| formula | space group | system | method | remark | result | measured |
|---|---|---|---|---|---|---|
| ordered Mg₀.₅Zn₀.₅Se | P4/mmm | - | PBE | doubtful | average DOS within approximately ±0.2 eV of the Fermi level 0.139 states/eV per atom | - |
| Cr₂Pb₂Te₅ | P3̄m1 | - | LDA | - | average DOS within approximately ±0.2 eV of the Fermi level 0.332 states/eV per atom; spin polarization near the Fermi level 62.93 %; max. atomic spin moment m_s 3.126 μ_B | - |
| Pd₃PtGe₂Si₂ | Pm | - | r²SCAN | - | average DOS within approximately ±0.2 eV of the Fermi level 0.232 states/eV per atom | - |
| Al₅CuTa₂ | P4/mmm | on the lattice of Mo2CuAl5 | PBEsol | - | average DOS within approximately ±0.2 eV of the Fermi level 0.548 states/eV per atom | - |
| Al₆WTa | P6̄m2 | - | PBEsol | - | average DOS within approximately ±0.2 eV of the Fermi level 0.623 states/eV per atom | - |
| tetragonal monostrontium ruthenate | I4/mcm | - | SCAN | - | average DOS within approximately ±0.2 eV of the Fermi level 0.589 states/eV per atom; spin polarization near the Fermi level 16.21 %; max. atomic spin moment m_s 0.144 μ_B | SrRuO3 (perovskite, Pnma): ordered moment = 1.4 μB (for Ru, neutron diffraction) |
| Ge₅C₃ | P3m1 | - | LDA | - | average DOS within approximately ±0.2 eV of the Fermi level 0.320 states/eV per atom | - |
| MnNbBaSb₂ | I4̄m2 | - | optB88-vdW | - | average DOS within approximately ±0.2 eV of the Fermi level 0.555 states/eV per atom; spin polarization near the Fermi level -30.18 %; max. atomic spin moment m_s 3.015 μ_B | - |
| Ir2PtNiSi4 | Pm | +2.4% uniaxial strain along [100], other dimensions held | RPBE | - | average DOS within approximately ±0.2 eV of the Fermi level 0.269 states/eV per atom | - |
| FeCo | P2₁/m | - | optB88-vdW | - | average DOS within approximately ±0.2 eV of the Fermi level 0.967 states/eV per atom; spin polarization near the Fermi level -64.16 %; max. atomic spin moment m_s 2.501 μ_B | FeCo (CuZn type, Pm-3m): ordered moment = 3 μB (for Fe, ordered state) |
| rhombohedral lanthanum iron oxide | - | no spin | PBE | - | average DOS within approximately ±0.2 eV of the Fermi level 1.237 states/eV per atom; energy difference E − E(FM start) 514.3 meV per Fe atom | - |
| PbSiAs2 | R3m | - | LDA | - | average DOS within approximately ±0.2 eV of the Fermi level 0.459 states/eV per atom; Fermi velocity averaged over the Fermi surface 6.524 10⁵ m/s | - |
| ZnPdTi₂ | P4/mmm | -1% biaxial strain in the (001) plane | r²SCAN | - | average DOS within approximately ±0.2 eV of the Fermi level 1.000 states/eV per atom; Fermi velocity averaged over the Fermi surface 2.772 10⁵ m/s | - |
| MoNbS₄ | Pm | - | r²SCAN+rVV10 | - | average DOS within approximately ±0.2 eV of the Fermi level 0.441 states/eV per atom | - |
| Ti₂NaCAs | P4mm | on the lattice of NaTi2CP | PBE | doubtful | average DOS within approximately ±0.2 eV of the Fermi level 0.416 states/eV per atom | - |
| ordered Mg₀.₅Zn₀.₅Ag₃ | P4/mmm | - | r²SCAN | - | average DOS within approximately ±0.2 eV of the Fermi level 0.254 states/eV per atom | - |